SeO3 (selenium(VI) oxide) (space group R-3c)
functional: DFT-r2SCAN
calculated energy band gap: 1.2 eV